At the r2SCAN+U level, MnSrF₅ (C2/c) shows a maximum spin moment within an atomic sphere of 3.25 Bohr magnetons, a splitting between spin-up and spin-down bands averaged over the top 1 eV of filled states of 0.002 eV, a mean spin splitting ⟨ΔEs⟩ of the empty bands (lowest 1 eV) of 0.00 eV and a ΔE (lowest non-altermagnetic order minus lowest altermagnetic order) of 0.0 meV per magnetic atom.
At the r2SCAN+U level, La2NiPtO6 (P21/c) shows a maximum spin moment within an atomic sphere of 1.67 Bohr magnetons and a ΔE (lowest non-altermagnetic order minus lowest altermagnetic order) of -7.1 meV per magnetic atom.
At the r2SCAN+U level, NbVF6 (Fm-3m) shows a maximum spin moment within an atomic sphere of 2.18 Bohr magnetons.
At the r²SCAN level, CoNiBa₂N₂ (Pmmm) shows a maximum spin moment within an atomic sphere of 1.43 Bohr magnetons.
At the r2SCAN+U+rVV10 level, CsTlMn2Br6 (C2/c) shows a maximum spin moment within an atomic sphere of 4.40 Bohr magnetons and a ΔE (lowest non-altermagnetic order minus lowest altermagnetic order) of -0.2 meV per magnetic atom.
At the r²SCAN level, MnY₂O₂Se₂ (P4̄m2) shows a maximum spin moment within an atomic sphere of 4.19 Bohr magnetons.
At the r²SCAN level, Zn₃VZr₄ (P4/mmm) shows a maximum spin moment within an atomic sphere of 2.37 Bohr magnetons.
At the r²SCAN level, Y2MgCo2 (C2/c) shows a maximum spin moment within an atomic sphere of 1.39 Bohr magnetons, a splitting between spin-up and spin-down bands averaged over the top 1 eV of filled states of 0.083 eV, a mean spin splitting ⟨ΔEs⟩ of the empty bands (lowest 1 eV) of 0.11 eV, a maximum spin polarisation of the current of 35 % and a ΔE (lowest non-altermagnetic order minus lowest altermagnetic order) of 15 meV per magnetic atom.
At the r2SCAN+U level, MoGd₃O₇ (P2₁2₁2₁) shows a maximum spin moment within an atomic sphere of 6.86 Bohr magnetons, a splitting between spin-up and spin-down bands averaged over the top 1 eV of filled states of 0.002 eV, a mean spin splitting ⟨ΔEs⟩ of the empty bands (lowest 1 eV) of 0.003 eV and a ΔE (lowest non-altermagnetic order minus lowest altermagnetic order) of 0.8 meV per magnetic atom.
At the r²SCAN level, FeLi₆N₄ (P4₂/nmc) shows a maximum spin moment within an atomic sphere of 1.39 Bohr magnetons.
According to r²SCAN, Ce3AgS6 (Cmc21) has a maximum spin moment within an atomic sphere of 0.57 Bohr magnetons, a splitting between spin-up and spin-down bands averaged over the top 1 eV of filled states of 0.003 eV, a mean spin splitting ⟨ΔEs⟩ of the empty bands (lowest 1 eV) of 0.004 eV and a ΔE (lowest non-altermagnetic order minus lowest altermagnetic order) of 0.0 meV per magnetic atom.
According to r2SCAN+rVV10, MnMoSe4 (P-6m2) has a maximum spin moment within an atomic sphere of 2.99 Bohr magnetons.
At the r²SCAN level, Sc10Sn3As3 (P-62m) shows a maximum spin moment within an atomic sphere of 0.17 Bohr magnetons, a splitting between spin-up and spin-down bands averaged over the top 1 eV of filled states of 0.002 eV, a mean spin splitting ⟨ΔEs⟩ of the empty bands (lowest 1 eV) of 0.006 eV and a maximum spin polarisation of the current of 0.0 %.
According to r²SCAN, FeRh2Ir (I-4m2) has a maximum spin moment within an atomic sphere of 3.26 Bohr magnetons.
At the r2SCAN+rVV10 level, NpPu2Cl8 (C2/m) shows a maximum spin moment within an atomic sphere of 5.14 Bohr magnetons.
At the r²SCAN level, TiFeC (P-62m) shows a maximum spin moment within an atomic sphere of 1.31 Bohr magnetons.